| Crystal | Space group | Method | Remark | Excess enthalpy over a mechanical mixture of I-4m2 ScAgCr2O8 and I-4m2 ScAgW2O8 [meV atom⁻¹] |
|---|---|---|---|---|
| Sc2Ag2Cr3WO16 | P-4m2, #115 | MS0 | doubtful: it includes the strain energy of another functional's geometry | -18.90 |